Simulation summary

1. Sc₂NbSi₂ (P4/mbm), tungsten substitutional on scandium (W_Sc), on 1 of 12 sublattice sites: TM density of states within about 0.4 eV of the Fermi level 0.732 states/eV per atom
2. Pd₂Te₃ (C2/m): PBEsol density of states within about 0.4 eV of the Fermi level 0.429 states/eV per atom
3. Ti₂MnTe₆ (P3̄m1), neutral antisite titanium on the manganese sublattice (Ti_Mn), cell size N_atoms = 36: rVV10 density of states within about 0.4 eV of the Fermi level 0.594 states/eV per atom, spin polarisation near the Fermi level 1.26 %, net spin moment of the cell 8.801 μB, largest spin moment on one atom 3.049 μB
4. rhombohedral bismuth (R3̄m), substitutional lead impurity (Pb_Bi), on 1 of 32 sublattice sites: MN15-L (remark: doubtful) density of states within about 0.4 eV of the Fermi level 0.252 states/eV per atom
5. YbMgSi (Pnma), silver substitutional on magnesium (Ag_Mg), on 1 of 8 sublattice sites: r2SCAN+rVV10 density of states within about 0.4 eV of the Fermi level 4.925 states/eV per atom
6. Ga₅AlSn (P4/mmm): r2SCAN+SOC density of states within about 0.4 eV of the Fermi level 0.362 states/eV per atom
7. ZrV₂Te₆, free-standing 2D crystal: HSE06 density of states within about 0.4 eV of the Fermi level 0.302 states/eV per atom, spin polarisation near the Fermi level 20.58 %, largest spin moment on one atom 1.967 μB
8. Co₅Ni₂Al₇ (P1̄): PBEsol (remark: doubtful: it relaxed to a cell whose proportions differ from the given one's by over 8%) density of states within about 0.4 eV of the Fermi level 0.570 states/eV per atom, spin polarisation near the Fermi level 2.68 %, largest spin moment on one atom 0.125 μB